compound & space group & system & functional & remark & result \\
\hline
Si+Ti co-substituted ZrO₂ with the tetragonal P42/nmc structure (cation-site fractions: 3.12% Si, 3.12% Ti) & - & 0 GPa, Zr₃₀SiTiO₆₄ quasirandom supercell, single configuration & r2SCAN+rVV10 & - & average AIM (Bader) charge of Si 3.30 e; average AIM (Bader) charge of Zr 2.70 e; average AIM (Bader) charge of Ti 2.34 e; average AIM (Bader) charge of O -1.35 e \\
clean Ru(0001) single-crystal surface & - & ordered monolayer of the phosphonic acid C18H39O3P (R-PO(OH)2 → RPO3H* + ½ H2, R = octadecyl), 3.17 molecules/nm², 1 per cell & optB88-vdW on rev-vdW-DF2 geometries & this kind of calculation missed its lab check; such changes were mostly too negative; noisy by about 0.05 eV & ΔΦ -2.19 eV \\
amorphous mixed oxide of indium, gallium and zinc in the atomic proportions 2:3:1 & - & O atom (bonded to 1 In, 2 Ga and 1 Zn; 2.79 Å from the defect) at an O vacancy with one H 4.2 Å away (charge -1; as H on metal; the missing O was bonded to 2 In and 2 Ga; the metals nearest to the vacant site are In at 1.6 Å, Zn at 1.8 Å, Ga at 1.9 Å, Ga at 3.1 Å and Ga at 3.6 Å) & r²SCAN & not checked against measurements; a learned potential made the glass; it may ionize in a larger cell; metals trap two of the electrons, and in HSE06 such forms are almost never as stable as charge +1; without the cell's charged background, about 0.2 eV higher per unit of positive charge; with the core hole its sign may differ & ΔEB(O 1s, initial state) with respect to the pristine-film O average -0.65 eV; change in the atom's initial-state O 1s binding energy on introducing the defect -0.03 eV \\
amorphous GaZnO_x (Ga/Zn = 1/1) & - & Ga atom (bonded to 5 O; 3.37 Å from the defect) at an O vacancy (charge 0; the missing O was bonded to 1 Ga and 3 Zn; nearest metals Zn at 1.6 Å, Ga at 1.6 Å, Zn at 1.8 Å, Ga at 3.0 Å and Zn at 3.0 Å) & r²SCAN & not checked against measurements; a learned potential made the glass; with the core hole its sign may differ & ΔEB(Ga 1s, initial state) with respect to the pristine-film Ga average -0.22 eV; change in the atom's initial-state Ga 1s binding energy on introducing the defect -0.08 eV \\
the reaction CH2C(C)O* → CHC(C)O* + H* on Al/Ru-terminated RuAl(110) & - & - & rev-vdW-DF2 & not checked against measurements & reaction energy at infinite separation of the adsorbed species 0.42 eV \\
Cu-Al compound Cu₃Al & Pmmn & freestanding (001) thin film (t = 1.34 nm), 12 atomic planes, both surfaces mixed Al-Cu, terminating cut 0.77 Å above the next Cu plane, b longer than a, at 300 K, conduction along [100] & r²SCAN & not checked against measurements & ballistic conductance per unit width at E − EF = -0.2 eV 14.3 G₀/nm; ballistic conductance per unit width at E − EF = -0.1 eV 14.7 G₀/nm; ballistic conductance per unit width at E − EF = +0.1 eV 15.5 G₀/nm; ballistic conductance per unit width at E − EF = +0.2 eV 15.1 G₀/nm \\
SiO2 on the polar faces of 4H-SiC & - & Si vacancy (charge +1; spin moment 1 μB; 5.8 Å into the 4H-SiC from the interface at the Si face (0001) of 4H-SiC; nearest its centre are C at 0.5 Å, C at 1.6 Å and C at 1.7 Å) in a stack & PBEsol on HSE06 geometries & atoms' shifts narrowly missed their lab check; one small model of the interface; atoms move off their sites & defect-induced Si 2p XPS binding energy shift in the initial-state approximation, averaged over the 2 atoms forming the higher-valued of 2 sets located 3.0 Å from the center of the defect 0.47 eV; initial-state Si 2p CLS due to the defect, average of 2 atoms at r = 3.1 Å from the defect center, the 3rd highest of 3 sets at that distance 0.25 eV; mean defect-induced initial-state ΔEB(Si 2p) over 2 atoms 3.1 Å from the defect's centre (2nd highest of 3 groups there) 0.35 eV; initial-state Si 2p core-level shift (CLS) in binding energy due to the defect for a single atom at 3.1 Å from its centre (highest in value of 3 inequivalent sites there) 0.86 eV; initial-state Si 2p core-electron binding energy shift (ΔCEBE) induced by the defect on one atom lying 3.2 Å from its centre, the lower in value of 2 classes at that radius 0.79 eV; initial-state Si 2p BE shift due to the defect for the atom with the higher of 2 distinct values 3.2 Å from its center 0.85 eV \\
Zn-substituted AlSb (F-43m, 3.12% Zn occupancy on the Al site, 5.4×10²⁰ cm⁻³) & - & periodically repeated neutral impurity, at the pure host's r2SCAN+rVV10 lattice constants, SOC not included & LAK on r2SCAN geometries & not checked against measurements & doped-to-undoped band velocity ratio at the Fermi surface, corrected for supercell band folding 1; Bloch spectral weight of the unfolded band at the Fermi level EF 91 %; Zn band character at EF 2.4 %; projected weight of the undoped band on the atom to be replaced, at the Fermi surface 0.5 % \\
reaction 5 TiCl4(g) + 3 SiCl4(g) + 16 H2(g) → Ti5Si3(s) + 32 HCl(g) & - & - & r2SCAN+rVV10//rev-vdW-DF2 & this method missed its lab check, putting depositions too far uphill & electronic reaction energy ΔEr 28.00 eV; reaction Gibbs energy at 200 °C with all gaseous species at partial pressures of 1 bar 22.19 eV; reaction Gibbs energy at 300 °C with all gaseous species at partial pressures of 1 bar 20.95 eV; reaction Gibbs energy at 400 °C with all gaseous species at partial pressures of 1 bar 19.73 eV \\
m-hafnia & - & Ta dopant on a Hf site next to a Zr dopant on a Hf site, q = +1 & r²SCAN & - & Bader charge on a single O atom at 0.9 Å from the defect centre -1.32 e; ⟨q_Bader⟩ over 2 O atoms at 2.2 Å from the defect centre -1.27 e; Bader charge on a single O atom at 2.4 Å from the defect centre -1.29 e; Bader charge on a single O atom at 2.7 Å from the defect centre -1.35 e; Bader charge on a single O atom at 2.8 Å from the defect centre -1.34 e; Bader charge on a single O atom at 2.9 Å from the defect centre -1.33 e \\
the gas-phase silylation IrCl(CO)3 + SiH2Cl2 → Ir(SiHCl2)(CO)3 + HCl & - & - & ωB97M-V//ωB97X-D3(BJ) & not checked against measurements & heat of reaction ΔH at 298 K 20.5 kJ/mol; Gibbs free energy of reaction at 100 °C and 1 bar 27.4 kJ/mol; Gibbs free energy of reaction at 200 °C and 1 bar 29.9 kJ/mol; Gibbs free energy of reaction at 300 °C and 1 bar 32.4 kJ/mol; Gibbs free energy of reaction at 400 °C and 1 bar 34.8 kJ/mol \\
GeO₂ glass & - & one N2 molecule, lowest-energy interstitial site of one cell, centre 2.89 Å from the nearest pristine host atom, shortest contact with the host N···O 2.94 Å & r2SCAN on r2SCAN+rVV10 geometries & not checked against measurements; a learned potential made the glass & insertion energy (from the gas phase, negative when bound) -0.02 eV \\
amorphous Ga-Zn oxide (Ga:Zn = 1:5) & - & Zn atom (bonded to 4 O; 3.58 Å from the defect) at interstitial H (charge -1; as a hydroxyl; nearest metals Zn at 2.5 Å, Zn at 2.5 Å, Zn at 2.8 Å, Zn at 2.9 Å and Ga at 3.0 Å) & LAK on r2SCAN geometries & such values missed their lab check; a learned potential made the glass; metals trap two of the electrons, and in HSE06 such forms are almost never as stable as charge +1; includes a lasting rearrangement of the glass; the sign means little, as η is near 1 & ⁶⁷Zn quadrupolar coupling constant C_Q 14.8 MHz \\
hydroxylated α-Al₂O₃(0001) surface with 15.3 bridging OH groups per nm² & - & surface O atom (bonded to 2 Al, and to Ga of the adsorbate; accepting an H bond from O; 0.1 Å above the adsorbate-free surface's top heavy atom) beside the adsorbed product of the step O-H* + Ga2Cl6 → O-Ga2Cl5* + HCl, surface concentration Γ = 0.73 nm⁻² & r2SCAN ΔSCF on r2SCAN+rVV10 geometries & its lab check passed, but had no case like this; the product may have lower forms & EB(O 1s) (adsorbate-free surface E_vac = 0, calibrated to one experimental line) 534.21 eV; O 1s relative binding energy (substrate line set to zero) -0.03 eV; initial-state component of the O 1s binding energy shift with respect to the substrate line 0.07 eV; final-state component of the O 1s CLS (referenced to the substrate line) -0.10 eV \\
zinc(II) selenide & - & Au dopant on a Zn site, spin magnetic moments of 1 and 0 μB in charge states 0 and -1, respectively & DD-r2SCAN + one-dimensional multiphonon theory with HSE06 coupling & from an extrapolated curve; other routes probably dominate; such values missed their lab check badly, and real capture can be far faster & hole-capture cross section of the -1 charge state at room temperature, direct multiphonon process 9.6e-21 cm² \\
zinc-blende boron nitride & - & Ti dopant on a B site, ground-state structure at each charge state q & r²SCAN & not checked against measurements & principal value of the isotropic elastic dipole tensor, P, for q = -1 and EF = E_VBM (positive = expansive) 32.6 eV \\
anatase (titania) & - & Ti vacancy, net magnetization 1 μB (q = -1), 0 μB (q = -2), metastable geometry for q = -1 & HSE & one charge is never the lowest (negative U); the host also self-traps holes; such energies were too low in their lab check & vertical optical emission energy, defect to valence band, charge -2 before capture 0.18 eV \\
titanium mononitride (221) & Fm3̄m & stepped surface vicinal to Ti-ended (111), unreconstructed, PBEsol ground-state edge termination at mid-range μ, 3-fold coordinated Ti as least-coordinated atom, 0.67 more N atoms per period than bulk and terraces & GGA-PBEsol & not checked against measurements & E_surf (chemical potentials midway between the pure elements' limits) 3.4 J/m^2 \\
hexagonal lanthana & P3̄m1 & Ti dopant on a La site, spin magnetic moments of 1 and 0 μB in charge states +2 and +1, respectively & DD-r2SCAN & such values missed their lab check & photon energy of vertical emission on electron capture at charge +2, if radiative 3.74 eV; optical ionization energy (vertical) for electron detrapping from charge +1 5.98 eV \\
amorphous InZnO_x (In/Zn = 1/3) & - & In atom (bonded to 5 O; to 6 O without the defect; 2.66 Å from the defect) at interstitial H (charge -1; as a hydroxyl; nearest metals Zn at 2.5 Å, In at 2.5 Å, Zn at 2.6 Å, In at 2.7 Å and Zn at 2.7 Å) & HSE06 on r2SCAN geometries & such values missed their lab check, which had only other elements; a learned potential made the glass; it may ionize in a larger cell; metals trap two of the electrons, and in HSE06 such forms are almost never as stable as charge +1 & quadrupole coupling constant C_Q of ¹¹⁵In -290 MHz \\
a shorted capacitor of polar (Pca21) ZrO2 (001) between W(110) electrodes & - & 8 cation planes thick, bcc W strained to fit the film, abrupt single-domain model, polarization counted from cubic fluorite, with 1/2 O removed for each outermost cation at its top interface, polarized away from the top interface & TASK on r2SCAN+rVV10 geometries & the same calculation in HSE06 missed its lab check & electron barrier Φe at the interface with negative bound polarization charge 1.66 eV; conduction-band offset from the electrode Fermi level (P toward the interface) 2.23 eV; hole injection barrier at the electrode from which the polarization points away 3.46 eV; Φp (P pointing toward the interface) 2.89 eV \\
CH3 adsorbed on Si-terminated NiSi2(111) precovered with 5.2 CH3 per nm² & - & 1.15 nm² of surface per periodic cell & rev-vdW-DF2 & - & shortest interfacial C–Si bond, adsorbate C to surface Si 1.90 Å; r(C–H) within the adsorbate 1.10 Å \\
α-quartz silicon dioxide & P3₂21 & Hf dopant on a Si site next to a F interstitial defect, net magnetization 0 μB (q = +1), 1 μB (q = 0), metastable geometry for q = +1 & DD-r2SCAN & the same atoms are lower as another defect; a lower electronic state was found; such values missed their lab check & photon energy of vertical emission on electron capture at charge +1, if radiative 3.65 eV; optical ionization energy (vertical) for hole detrapping from charge +1 6.94 eV \\
Si(110):H (one H per top Si atom) after 2.4 nm⁻² of the H is displaced by I & - & removal of one surface atom as SiI(g), simulation cell with a 1.25 nm² cross-section parallel to the surface & HSE06//r2SCAN+rVV10 & not checked against measurements; an upper bound & E_removal (easiest site found, any ligands from the surface) 5.42 eV \\